Simulation summary

| compound | space group | case | method | remark | result |
|---|---|---|---|---|---|
| BaCr2O4 | Imma | - | r²SCAN | not the ground state | ΔEf -2.4 eV/atom |
| RbIn2TiCl6 | R3 | - | WC | - | electronic density of states near the Fermi level (within about 0.2 eV) 0.675 states/eV per atom; spin polarisation in the vicinity of the Fermi level 100 %; maximum local spin moment 0.775 μ_B |
| CoFe | C2/m | - | SevenNet-0 (machine-learned potential) | - | ΔEf -0.1 eV/atom |
| SrMgSCl2 | P2/m | - | rVV10 | - | computed Eg 2.9 eV |
| ordered Cs2Rb0.5K0.5As | P-62m | - | HSE | - | ΔEf -0.3 eV/atom |
| Rb2CuNiCl6 | P-3m1 | +2% biaxial strain in the (0001) plane, other dimensions held | HSE | - | total magnetic moment per atom 0.3 μB/atom |
| Fe2Rh3Pt2 | C2/m | on the lattice of Ir2Rh3Pt2 | GGA-PBEsol | - | electronic density of states near the Fermi level (within about 0.2 eV) 1.246 states/eV per atom; spin polarisation in the vicinity of the Fermi level -0.49 %; maximum local spin moment 3.046 μ_B |
| HfFe4Ag | F-43m | - | HSE | - | total magnetic moment per atom 1.7 μB/atom |
| Cd7STe6 | R3m | +1% biaxial strain in the (0001) plane | Stillinger-Weber (force field) | - | strain-induced change in total energy 1.739 meV atom⁻¹; average in-plane normal stress (+ tensile, − compressive) 0.861 GPa |
| Hg2Mn6S7Se | P3m1 | - | HSE | not the ground state; doubtful: it includes the strain energy of another functional's geometry | ΔEf -0.9 eV/atom |
| Ti4MoGeSi2 | Imm2 | +2.4% biaxial strain in the (001) plane | r²SCAN | - | a-axis length 3.768 Å; cell length b 4.363 Å; c 14.96 Å; ρ 5.621 g/cm^3; average nearest-neighbour interatomic distance 2.645 Å; minimum first-shell distance around Si 2.643 Å |
| CsAuHgSe2 | Cmme | - | evGW@r2SCAN | - | computed Eg 2.5 eV |